Simulation summary

At the r²SCAN level, the (100) surface of CdGeO3 perovskite [Pnma] (10.6 Å film) shows a valence band maximum below the vacuum level of 6.27 eV.
According to MS0, the (100) face of uranium oxyselenide (UOSe) [P4/nmm] (5.7 Å film) has a CBM depth below vacuum of 4.22 eV.
At the TM level, chromium gallium carbide (Cr2GaC) [R-3m] (remark: doubtful: it includes the strain energy of another functional's geometry) shows a formation energy of -0.13 eV/atom.
According to PBEsol, substitutional Ni on the Mn site (Ni_Mn) in Fe4MnB2P [Fmmm] (1 in 4) has a DOS near EF (about ±0.4 eV) of 0.854 states/eV per atom, a spin polarization near the Fermi level of -24.37 %, a total magnetic moment per cell of 29.14 μB and a largest single-site spin moment (m_max) of 1.938 μB.
At the HSE03 level, substitutional Pd on the Ni site (Pd_Ni) (4-fold site) in Ni3RhCa2Sb4 [C222] (1 in 9) shows a DOS near EF (about ±0.4 eV) of 0.447 states/eV per atom.
According to PBEsol, AlRu3Ta2 [P4/mmm] has a mean atomic volume of 14.7 Å³/atom.
According to r²SCAN, HgCd2Te3 [Cm] has a cell length a of 17.19 Å, a b lattice parameter of 4.636 Å and a length of lattice vector c of 11.06 Å.
According to HSE06, the (010) face of AuScBaS3 [P2_1/m] (9.8 Å film) has a theoretical band gap of 1.99 eV.
At the r²SCAN level, a neutral S vacancy (site 7 of 7) in CdZn7S7Se [Pm] (32-atom cell, from the pure elements) shows an E_form of 3.98 eV.
At the PBEsol level, the (010) face of CoZr2Ge [P2_1/m] (11.2 Å film) shows a surface energy of 1.98 J/m2.
According to r²SCAN, Mo5Nb5Si6 [P1] has a cell length a of 5.012 Å, a b lattice parameter of 7.364 Å and a length of lattice vector c of 7.383 Å.
At the rVV10 level, Sb2S2Te [R3m] (remark: doubtful) shows a hole effective mass (harmonic mean over directions) of 0.252 m_0.
According to HSE06, Ir3PtCu4 [C2/m] has a DOS near EF (about ±0.4 eV) of 0.780 states/eV per atom.
At the HSE06 level, Y2ScGa2 [P4/mbm] shows a DOS near EF (about ±0.4 eV) of 0.649 states/eV per atom.
At the r2SCAN-L level, ZnNiBa2 [R3m] (remark: doubtful: it includes the strain energy of another functional's geometry) shows a formation energy of -0.16 eV/atom.
According to r²SCAN, PbSbO2I [P21/m] has a formation energy of -1.26 eV/atom.
At the PET-MAD-S 1.6 (machine-learned potential) level, GaBaSbF [P4/nmm] (remark: without LO-TO splitting) shows a highest phonon wavenumber at q = 0 (without LO–TO splitting) of 212 1/cm.
According to r²SCAN, a neutral vacant Ga site (Va_Ga) (site 2 of 2) in Ga4ZnGeN6 [Cm] (36-atom cell) has a total magnetic moment per cell of 3 μB and a largest single-site spin moment (m_max) of 0.660 μB.
According to LDA, a (001) film of AuIn (about 13 Å thick, with Sn for the outermost In) (remark: doubtful) has a DOS near EF (about ±0.2 eV) of 0.417 states/eV per atom.
According to r²SCAN, substitutional S on the N site (S_N) (site 3 of 3) in Mo3Nb2N5 [P-6m2] (1 in 20) has a DOS near EF (about ±0.4 eV) of 0.406 states/eV per atom.
At the PBEsol level, Al2InIr3 [P4/mmm] shows a bulk elastic modulus of 225 GPa.
According to N12, the neutral La self-interstitial (La_i) in SnLa6O12 [R-3] (38-atom cell, from the pure elements) (remark: doubtful: it includes the strain energy of another functional's geometry) has an E_form of -7.71 eV.
According to r²SCAN, an isolated sheet of phosphorus (P) has a valence band maximum below the vacuum level of 5.21 eV.
According to r²SCAN, a neutral H interstitial in Co2NiCuAl4 [P4/mmm] (32-atom cell, from the pure elements) (remark: doubtful: it includes the strain energy of another functional's geometry) has an E_form of 0.90 eV.